Calculated properties

Crystal	Symmetry	Case	Functional	Remark	Result
hexagonal La2O3	P-3m1	Hf on La's site next to Sr on La's site	HSE06	the host may rearrange around Sr_La(+1)	binding energy of the complex (energy cost of separating the pair) for Fermi level at the host's own trapped hole's level 0.34 eV
α-quartz SiO2	P3221, no. 154	nearest-neighbor C_O–Mg_Si pair	PBE0	C_O–Mg_Si(+1) may not be converged	binding energy of the complex (energy cost of separating the pair) for (C_O–Mg_Si)• formed from C_O•• + Mg_Si′ 7.67 eV
zinc-blende GaAs	-	nearest-neighbor As_Ga–Cu_Ga pair	r2SCAN	-	binding energy of the complex (energy cost of separating the pair) for (As_Ga–Cu_Ga)• formed from As_Ga•• + Cu_Ga′ 0.80 eV; binding energy of the complex (energy cost of separating the pair) for (As_Ga–Cu_Ga)× formed from As_Ga• + Cu_Ga′ 1.01 eV; binding energy of the complex (energy cost of separating the pair) for (As_Ga–Cu_Ga)′ formed from As_Ga• + Cu_Ga′′ 0.66 eV
4H-SiC	-	pair made of Si-site vanadium and a vacant Si site	HSE06	V_Si–v_Si(-4) may not be converged; V_Si–v_Si can rearrange into a lower defect; v_Si(-4) may not be converged; v_Si can rearrange into a lower defect	binding energy of the complex (energy cost of separating the pair) for EF at the CBM -0.21 eV
monoclinic ZrO2	P21/c, no. 14	nearest-neighbor La_Zr–Y_Zr pair	HSE06	the host may rearrange around La_Zr–Y_Zr(+2); the host may rearrange around La_Zr(+1); the host may rearrange around Y_Zr(+1)	binding energy of the complex (energy cost of separating the pair) for (La_Zr–Y_Zr)•• formed from La_Zr• + Y_Zr• 0.99 eV
monoclinic HfO2	-	nearest-neighbor Sc_Hf–F_i pair	HSE06	Sc_Hf–F_i can rearrange into a lower defect; F_i can rearrange into a lower defect	binding energy of the complex (energy cost of separating the pair) for (Sc_Hf–F_i)′′ formed from Sc_Hf′ + F_i′ -0.12 eV
cubic Y2O3	Ia-3, no. 206	nearest-neighbor Vac_Y–H_i pair	HSE06	-	binding energy of the complex (energy cost of separating the pair) for (Vac_Y–H_i)′′ formed from Vac_Y′′′ + H_i• 1.95 eV; binding energy of the complex (energy cost of separating the pair) for (Vac_Y–H_i)′′′′ formed from Vac_Y′′′ + H_i′ -0.91 eV
HfZrO4	Pc, no. 7	nearest-neighbor La_Hf–Ti_Hf pair, an ordered alloy	HSE06	-	binding energy of the complex (energy cost of separating the pair) for (La_Hf–Ti_Hf)× formed from La_Hf× + Ti_Hf× 0.34 eV; binding energy of the complex (energy cost of separating the pair) for (La_Hf–Ti_Hf)′ formed from La_Hf′ + Ti_Hf× 0.26 eV; binding energy of the complex (energy cost of separating the pair) for (La_Hf–Ti_Hf)′′ formed from La_Hf′ + Ti_Hf′ -0.05 eV; binding energy of the complex (energy cost of separating the pair) for (La_Hf–Ti_Hf)′′′ formed from La_Hf′ + Ti_Hf′′ -0.19 eV
zinc-blende CdTe	-	nearest-neighbor Cl_Te–Ga_Cd pair	HSE06	-	binding energy of the complex (energy cost of separating the pair) for (Cl_Te–Ga_Cd)•• formed from Cl_Te• + Ga_Cd• -0.37 eV; binding energy of the complex (energy cost of separating the pair) for (Cl_Te–Ga_Cd)× formed from Cl_Te• + Ga_Cd• + 2 e⁻ 0.69 eV
wurtzite AlN	P63mc	Ga on Al's site next to Zn on Al's site	PBE0	-	binding energy of the complex (energy cost of separating the pair) for (Ga_Al–Zn_Al)• formed from Ga_Al× + Zn_Al• 0.02 eV; binding energy of the complex (energy cost of separating the pair) for (Ga_Al–Zn_Al)× formed from Ga_Al× + Zn_Al× 0.00 eV; binding energy of the complex (energy cost of separating the pair) for (Ga_Al–Zn_Al)′ formed from Ga_Al× + Zn_Al′ -0.02 eV
α-Al2O3	R-3c, no. 167	nearest-neighbor F_O–La_Al pair	HSE06	some electrons of F_O–La_Al(-2) may be the host's own	binding energy of the complex (energy cost of separating the pair) for EF at the CBM 2.23 eV
h-BN	-	nearest-neighbor H_i–H_i pair	HSE06	-	binding energy of the complex (energy cost of separating the pair) for (H_i–H_i)× formed from H_i′ + H_i• 2.90 eV; binding energy of the complex (energy cost of separating the pair) for (H_i–H_i)′′ formed from H_i′ + H_i′ -0.77 eV